Computed values

Cu2CdGeTe3Se (Cm), holes; r²SCAN+SOC (remark: The undoped crystal's own electrons and holes change the coefficient by 10 μV/K or more up to 10¹⁹ per cm³ at 300 K, up to 10²⁰ at 600 K and up to 10²⁰ at 900 K, and the second set's often at heavier doping and lower temperature too. Those values, of which some even have their sign reversed, hang on the gap, and on giving electrons and holes the same relaxation time. r2SCAN usually makes a gap too narrow. HSE06 gives these bands a gap of 0.52 eV); 900 K Seebeck coefficient when doped to 1e+18 carriers per cubic centimeter -36 μV/K; 900 K Seebeck coefficient when doped to 1e+19 carriers per cubic centimeter -8 μV/K; 900 K Seebeck coefficient when doped to 1e+20 carriers per cubic centimeter 161 μV/K; 900 K Seebeck coefficient when doped to 1e+21 carriers per cubic centimeter 113 μV/K
wurtzite-stannite Cu2MgSiSe4, free carriers (electrons); r²SCAN+SOC; 900 K Seebeck coefficient when doped to 1e+18 carriers per cubic centimeter -452 μV/K; 900 K Seebeck coefficient when doped to 1e+19 carriers per cubic centimeter -266 μV/K; 900 K Seebeck coefficient when doped to 1e+20 carriers per cubic centimeter -150 μV/K; 900 K Seebeck coefficient when doped to 1e+21 carriers per cubic centimeter -98 μV/K
silicon monosulfide (SiS) (Cmc21), free carriers (electrons); r²SCAN+SOC (remark: The undoped crystal's own electrons and holes change the coefficient by 10 μV/K or more up to 10¹⁹ per cm³ at 600 K and up to 10¹⁹ at 900 K, and the second set's often at heavier doping and lower temperature too. Those values hang on the gap, and on giving electrons and holes the same relaxation time. r2SCAN usually makes a gap too narrow. HSE06 gives these bands a gap of 0.83 eV); 900 K Seebeck coefficient when doped to 1e+18 carriers per cubic centimeter -87 μV/K; 900 K Seebeck coefficient when doped to 1e+19 carriers per cubic centimeter -200 μV/K; 900 K Seebeck coefficient when doped to 1e+20 carriers per cubic centimeter -188 μV/K
anti-K2NiF4-type Ca4P2O, hole carriers; r²SCAN+SOC; 900 K Seebeck coefficient when doped to 1e+18 carriers per cubic centimeter 712 μV/K; 900 K Seebeck coefficient when doped to 1e+19 carriers per cubic centimeter 514 μV/K; 900 K Seebeck coefficient when doped to 1e+20 carriers per cubic centimeter 320 μV/K; 900 K Seebeck coefficient when doped to 1e+21 carriers per cubic centimeter 146 μV/K
tin(II) tetrafluoroborate (Sn(BF4)2) (C2/m), hole carriers; r²SCAN+SOC; 900 K Seebeck coefficient when doped to 1e+18 carriers per cubic centimeter 791 μV/K; 900 K Seebeck coefficient when doped to 1e+19 carriers per cubic centimeter 593 μV/K; 900 K Seebeck coefficient when doped to 1e+20 carriers per cubic centimeter 394 μV/K; 900 K Seebeck coefficient when doped to 1e+21 carriers per cubic centimeter 198 μV/K
minrecordite CaZn(CO3)2, free carriers (electrons); HSE06+SOC; 900 K Seebeck coefficient when doped to 1e+18 carriers per cubic centimeter -647 μV/K; 900 K Seebeck coefficient when doped to 1e+19 carriers per cubic centimeter -449 μV/K; 900 K Seebeck coefficient when doped to 1e+20 carriers per cubic centimeter -255 μV/K; 900 K Seebeck coefficient when doped to 1e+21 carriers per cubic centimeter -92 μV/K
2H-GeSi, free carriers (electrons); r²SCAN+SOC (remark: The undoped crystal's own electrons and holes change the coefficient by 10 μV/K or more up to 10¹⁸ per cm³ at 600 K and up to 10¹⁹ at 900 K, and the second set's often at heavier doping and lower temperature too. Those values hang on the gap, and on giving electrons and holes the same relaxation time. r2SCAN usually makes a gap too narrow. HSE06 gives these bands a gap of 0.91 eV); 900 K Seebeck coefficient when doped to 1e+18 carriers per cubic centimeter -272 μV/K; 900 K Seebeck coefficient when doped to 1e+19 carriers per cubic centimeter -490 μV/K; 900 K Seebeck coefficient when doped to 1e+20 carriers per cubic centimeter -341 μV/K; 900 K Seebeck coefficient when doped to 1e+21 carriers per cubic centimeter -152 μV/K
BaAgSb (P63/mmc), electrons; HSE06+SOC; 900 K Seebeck coefficient when doped to 1e+18 carriers per cubic centimeter 23 μV/K; 900 K Seebeck coefficient when doped to 1e+19 carriers per cubic centimeter -229 μV/K; 900 K Seebeck coefficient when doped to 1e+20 carriers per cubic centimeter -262 μV/K; 900 K Seebeck coefficient when doped to 1e+21 carriers per cubic centimeter -124 μV/K